PtSeTe [P3m1], ultrathin sheet, 3 layers
functional: r2SCAN+D3(BJ)-ATM
energy of cleavage: 0.47 J/m2

AgInNaY, (110) slab, about 8 Å thick, with Zn for the outermost In
functional: DFT (PBE)
density of states within about 0.2 eV of the Fermi energy: 0.853 states/eV per atom